{"compound": "Ga8P7As", "space_group": "Fmm2, No. 42", "system": "neutral antisite arsenic on the gallium sublattice (As_Ga) (site 4 of 4), 32-atom cell, from the pure elements", "method": "HSE06 hybrid DFT", "remark": "doubtful: it includes the strain energy of another functional's geometry", "formation energy E_f [eV]": 2.98}
{"compound": "Hg3CdTe4", "space_group": "P-4m2, No. 115", "system": "neutral tellurium-site vacancy (V_Te) (next to 4 Hg), 32-atom cell, from the pure elements", "method": "r²SCAN+D4", "formation energy E_f [eV]": 1.87}